compound; symmetry; functional; lowest q = 0 optical phonon frequency ν_opt (minus sign if imaginary) [1/cm]
tetragonal InLa5Se4; #87; PET-OMat-S (machine-learned potential); 63.14
MgZrPtAg; F-43m; DFT-PBEsol; 74.07